{"compound": "ordered KTa0.5Nb0.5O3", "space_group": "Imm2, orthorhombic", "system": "-1% biaxial strain in the (010) plane", "expt.": "KTa0.5Nb0.5O3 (alloy): refractive index = 2.275 (film, at 488 nm)", "method": "N12", "n_avg (long-wavelength limit, mean over directions)": 2.412}
{"compound": "Ga2S2Se", "space_group": "I41md, tetragonal", "method": "HSE06", "volume per atom [A^3/atom]": 25.3}